wurtzite Ga0.75Sc0.25N with Lu on 16.7% of the cation sites, stress-free, one quasi-random Ga28Sc12Lu8N48 cell
functional: r²SCAN
remark: not checked against measurements
static relative permittivity εr normal to c at constant strain: 10.89
low-frequency dielectric constant for E ∥ c, clamped cell: 14.48

wz-Al0.67Sc0.33N with a cation-site La concentration of 16.7%, (0001) film, equibiaxial strain +3%, one SQS realization, cell contents Al24Sc16La8N48
functional: GGA-PBEsol
remark: not checked against measurements
static relative permittivity εr normal to c at constant strain: 14.34
low-frequency dielectric constant for E ∥ c, clamped cell: 19.99